DFT results

Crystal	Space group	Case	Functional	Remark	Result
AuInS	P21/c	holes	HSE06 + SOC	-	max. power factor/τ (T = 300 K) 20 ×10¹⁰ W/(m K² s); max. power factor/τ (T = 600 K) 52 ×10¹⁰ W/(m K² s); max. power factor/τ (T = 900 K) 72 ×10¹⁰ W/(m K² s)
NiGa2Te4	P1	at a temperature of 600 K	r2SCAN+rVV10	-	100 × F_cubic/F_harmonic at classical thermal displacements 29; four-phonon share of heat-carrying phonon scattering in per cent 17; tunnelling contribution as a percentage of thermal conductivity 7
Ba2YScO5	Cmc21	-	r²SCAN	-	elastic constant C44 52.2 GPa; elastic constant C55 29.8 GPa; elastic constant C66 58.0 GPa
BaMnP2S8	P-3	-	r²SCAN	-	root-mean-square displacement of sulfur along the c axis at 298 K 0.117 Å; root mean square atomic displacement (S, ⊥ c, 298 K) 0.102 Å
Ba2ZnSi2S7	C2/c	at a temperature of 600 K	r2SCAN+rVV10	-	median heat-carrier MFP 29 nm; v_median of heat-carrying phonons 2.3 km s⁻¹; median heat-carrier lifetime 11 ps
CsSn2Br5	I4/mcm	conduction-band electrons	HSE06 + SOC	-	max. power factor/τ (Seebeck magnitude ≥ 100 μV/K, T = 300 K) 7.1 ×10¹⁰ W/(m K² s); max. power factor/τ (Seebeck magnitude ≥ 100 μV/K, T = 600 K) 15 ×10¹⁰ W/(m K² s)
Cu3Fe4V6O24	P1	-	r2SCAN+U and HSE06	signs depend on the cell's orientation	piezoelectric modulus e21 -0.04 C m⁻²; piezoelectric modulus e22 0.05 C m⁻²; piezoelectric modulus e23 0.05 C m⁻²; piezoelectric modulus e24 0.10 C m⁻²; piezoelectric modulus e25 -0.04 C m⁻²; piezoelectric modulus e26 -0.07 C m⁻²
MnFeTi(PO4)3	R3c	at 300 K	r2SCAN+U	-	κL along a in a single 100 nm grain 2.2 W m-1 K-1; lattice thermal conductivity along the b axis within a single 100 nm grain 2.2 W m-1 K-1; lattice contribution to the thermal conductivity along c within one grain of size 100 nm 1.9 W m-1 K-1
HfMo2	Fd-3m	-	PBEsol + SOC	-	superconducting transition temperature for μ* = 0.10 0.00 K; superconducting transition temperature for μ* = 0.16 0.00 K
CsCr5S8	C2/m	at a temperature of 300 K	r²SCAN	-	median speed of the phonons responsible for heat conduction along the hardest heat-flow direction 1.8 km s⁻¹; median relaxation time τ of the heat carriers in the most thermally resistive direction 28 ps
SrCr2As2	I4/mmm	-	r²SCAN	without LO-TO splitting	top zone-centre optical mode 256 1/cm
mitrofanovite Pt3Te4	-	-	r2SCAN+rVV10	-	average phonon frequency of the Pt atoms 122 1/cm; average phonon frequency of the Te atoms 129 1/cm
La2FeSbO7	Imma	-	r2SCAN+U and HSE06	-	ν of the strongest IR band 309 1/cm; integrated IR intensity (strongest peak) 1884 km/mol; sum of IR intensities 10258 km/mol; maximum polar LO phonon wavenumber 691 1/cm
Sr2BiIn3O8	R3m	-	r²SCAN	signs depend on the cell's orientation	purely electronic Pockels coefficient r33 -2.61 pm/V; purely electronic Pockels coefficient r13 -0.38 pm/V; purely electronic Pockels coefficient r22 -0.24 pm/V; purely electronic Pockels coefficient r51 -0.39 pm/V
HfZnPN	R-3m	electrons	r2SCAN + SOC	The undoped crystal's own electrons and holes change the coefficient by 10 μV/K or more up to 10¹⁹ per cm³ at 600 K and up to 10²⁰ at 900 K, and the second set's often at heavier doping and lower temperature too. Those values, of which some even have their sign reversed, hang on the gap, and on giving electrons and holes the same relaxation time. r2SCAN usually makes a gap too narrow. HSE06 gives these bands a gap of 0.78 eV	600 K Seebeck coefficient when doped to 1e+18 carriers per cubic centimeter 18 μV K⁻¹; 600 K Seebeck coefficient when doped to 1e+19 carriers per cubic centimeter -342 μV K⁻¹; 600 K Seebeck coefficient when doped to 1e+20 carriers per cubic centimeter -255 μV K⁻¹; 600 K Seebeck coefficient when doped to 1e+21 carriers per cubic centimeter -75 μV K⁻¹
YHf2F11	Ibam	-	r²SCAN	-	average phonon frequency of the Y atoms 200 1/cm; average phonon frequency of the Hf atoms 183 1/cm; average phonon frequency of the F atoms 303 1/cm